Calculated properties

formula; symmetry; method; average distance d_avg from Ge to the 12 nearest atoms [Å]; average distance d_avg from Si to the 12 nearest atoms [Å]
Co3Fe6Si2Ge; C2/m, #12; DFT (r2SCAN); 2.554; 2.537